- adsorbed I atom on the mixed Al–Ni termination of NiAl(110) in the presence of preadsorbed O (10.7 atoms nm⁻²), periodic surface cell of 0.94 square nanometres: rev-vdW-DF2 (remark: the surface itself rearranges) shortest I–Ni bond length between adsorbate and surface 2.67 angstrom, shortest I–Al bond length between adsorbate and surface 2.92 angstrom
- gaseous WH3, name: tungsten trihydride: r2SCAN-D4//ωB97X-D3(BJ) (remark: not checked against measurements) ionization energy without geometry relaxation 8.73 eV, vertical electron affinity 0.50 eV, adiabatic electron affinity (AEA) 0.84 eV, anion VDE 1.51 eV
- the second intermediate in the aqueous cleavage of the Ge-Si bond of Ge(SiH3)2F-SiH3 (a cluster model of SiGe) by OH⁻, 3 further explicit waters, etchant at 1 mol/L, associative path; at this point: with the bond broken and a new group on the center: ωB97M-V/SMD//B3LYP-D4 Wiberg bond order (WBO) of the germanium–silicon bond to the leaving group 0.14, partial charge on the central Ge from IAO population analysis 0.84 e, IAO partial charge of the leaving silicon atom -0.27 e, bond order (Wiberg) of the new Ge–O linkage 0.78
- initially bare Au(100), after adsorbing 0.7 Br per nm², removal of one surface atom as Au(g), 1.34 nm² cell: RPBE//r2SCAN+rVV10 (remark: not checked against measurements; an upper bound) energy cost of removal at the easiest site found, with any ligands abstracted from the surface 2.66 eV
- homogeneous gas-phase silylation step SiCl(CH<sub>3</sub>)<sub>3</sub> + SiH<sub>4</sub> → CH<sub>3</sub>SiCl(CH<sub>3</sub>)SiH<sub>3</sub> + CH<sub>4</sub>: PBE0-D3(BJ)//ωB97X-D3(BJ) (remark: not checked against measurements) ΔH<sub>r</sub>(T = 298 K) 2.3 kJ mol⁻¹
- glassy InGaZnO<sub>4</sub>, reaction Ga-O + H2 → Ga-H + H-O of one molecule with one Ga-O bond, single representative site, bond length 2.01 Å, nearest neighbors 5 O for the attacked Ga and 2 Ga and 2 Zn for the leaving O, whose other bonds lie at 89°, 106° and 126° to the breaking bond: rev-vdW-DF2 on r2SCAN+rVV10 geometries (remark: barely checked against measurements; a learned potential made the glass; other bonds change too; probably about 0.2 eV too low, to judge by coupled cluster on molecules; the search is unsure in glasses with a metal; reducing the cations instead may be far more favourable) ΔE‡ (relative to the separated gas molecule and glass) 2.07 eV, ΔE‡ relative to the molecule's lowest minimum beside the bond 0.21 eV
- vapor-phase exchange reaction of RuCl4 with SiH3N(CH3)2 yielding Ru(N(CH3)2)Cl3 and SiH3Cl: CCSD(T)//ωB97X-D3(BJ) (ωB97X-V for some structures) (remark: not checked against measurements; a ground state's spin is unsure; its basis overbinds saddles with such heavy atoms, so the barrier is probably too low) enthalpy of activation at 298 K (singlet pathway, from separated reactants) -47.5 kJ mol⁻¹
- polar orthorhombic (Pca21) ZrO<sub>2</sub> with In on 12.5% of the cation sites and Nb on 12.5% of the cation sites, σ = 0, single SQS configuration, Zr<sub>24</sub>In<sub>4</sub>Nb<sub>4</sub>O<sub>64</sub>: hybrid DFT (HSE06) tr(ε^S)/3 (static, relative) 27.1, clamped static relative permittivity along a (long axis) 21.4, constant-strain static dielectric constant, b-axis component 29.7, static dielectric constant parallel to the polarization axis c at constant strain 30.1
- bare (100) face of TiN, reaction [C5H4N]* + Ru(EtCp)2 → EtCp* + [C5H4N]Ru(EtCp)* (Ru(EtCp)2 = bis(ethylcyclopentadienyl)ruthenium) at a full inhibitor layer of pyridine (bound by pyridine → C5H4N* + ½ H2; 4.5 per nm²), 1.78 nm² periodic slab model: optB88-vdW//r2SCAN+rVV10 (remark: not checked against measurements; from a constrained structure, not a true saddle) energy of the transition state with respect to the separated reactants 7.61 eV, barrier height measured from the adsorbed state 8.47 eV
- gaseous TaH2Cl, name: chlorodihydridotantalum: r2SCAN-D4//ωB97X-D3(BJ) (remark: the singlet is spin-contaminated, so the true gap is probably about twice this) singlet–triplet electronic energy gap (E<sub>S</sub> − E<sub>T</sub>) 0.16 eV
- the reaction CHNH2* → CNH2* + H* on Si-terminated C49-TiSi2(021) (axes a < c < b): harmonic transition-state theory on RPBE//rev-vdW-DF2 log10 of the forward rate constant in s⁻¹ at 200 °C 4.4, log10 of the forward rate constant in s⁻¹ at 300 °C 6.0, log10 of the forward rate constant in s⁻¹ at 400 °C 7.0, log10 k<sub>b</sub> (s⁻¹ per site, unit coverages) at 300 °C 6.1
- cubic BAs (space group F-43m, cubic), substitutional P on the B site, neutral charge state: hybrid DFT (HSE06) (remark: rough, as its electronic state depends on the k-points; the force constants are rough) on-site spring constant k<sub>min</sub> of phosphorus in the most compliant direction 13.6 eV/Å², intermediate principal on-site spring constant k<sub>mid</sub> of phosphorus 13.6 eV/Å², largest eigenvalue of the on-site force-constant matrix of P 15.0 eV/Å²
- amorphous In-Ga-Zn oxide (In:Ga:Zn = 1:1:4), Zn atom (neighbours O at 1.94, 1.99 and 2.09 Å; H at 1.80 and 1.95 Å; nearest metal Zn at 2.96 Å; 1.8 Å from the defect) at an O vacancy holding two H (charge +1; as two H on metals; the missing O was bonded to 2 In and 2 Zn; nearest metals Zn at 2.0 Å, In at 2.0 Å, Zn at 2.2 Å, In at 2.9 Å and Ga at 3.0 Å): HSE06 on r2SCAN geometries (remark: a learned potential made the glass; the structure isn't a minimum in HSE06; the isotropic part lacks core polarization; this form is never the stable one in HSE06) isotropic ⁶⁷Zn hyperfine coupling constant -35.9 MHz, ⁶⁷Zn hyperfine tensor eigenvalue closest to zero -25.1 MHz, zinc-67 principal hyperfine parameter A of intermediate magnitude -36.0 MHz, ⁶⁷Zn hyperfine principal value (largest in magnitude) -46.7 MHz
- hydroxylated α-Al<sub>2</sub>O<sub>3</sub>(0001) termination with 15.3 μ-OH/nm², C atom (in C4H10AlO; bonded to 3 H and C; one of 2 alike) of the adsorbed product of the step O-H* + AlMe2(OiPr) → O-AlMe(OiPr)* + CH4, surface concentration Γ = 0.73 nm⁻²: r2SCAN ΔSCF on r2SCAN+rVV10 geometries (remark: its lab check passed, but had no case like this; the product may have lower forms) C 1s XPS peak position on a binding-energy scale zeroed at the adsorbate-free surface's vacuum level and calibrated with one measured line 288.99 eV
- diamond cubic Si, substitutional Mn atom, charge +1, spin 1, about Td symmetry, nucleus: Si with 4 Si at 2.36 Å, 7.69 Å from the atom with the most spin, mean of 12 alike: r2SCAN on HSE06 geometries (remark: may be spin-contaminated; the isotropic part lacks core polarization) A<sub>iso</sub>(²⁹Si) 1.48 MHz, anisotropic part b of the silicon-29 hyperfine interaction (where A∥ = a + 2b) 0.69 MHz
- amorphous TiO2 with 4.1 OH per nm², reaction O-[C5H13O2Si]* + Hf(NMe2)4 → O-Hf(NMe2)3* + [C5H13O2Si]NMe2 (Hf(NMe2)4 = tetrakis(dimethylamido)hafnium) at a full inhibitor layer of trimethoxy(propyl)silane (bound by Si(nPr)(OMe)3 + H* → SiC5H13O2* + CH4O; 2.0 per nm²), 1.46 nm² cell, gas at 10 Pa: transition-state theory on r2SCAN+rVV10 (remark: not checked against measurements; from a constrained structure, not a true saddle; one patch of a glass that a learned potential made; the separated products may be too high; with estimated vibrations) log10(net TOF / s⁻¹) at 150 °C, without competing reactions -6.3, log10(net TOF / s⁻¹) at 250 °C, without competing reactions -6.3, log10(net TOF / s⁻¹) at 350 °C, without competing reactions -6.2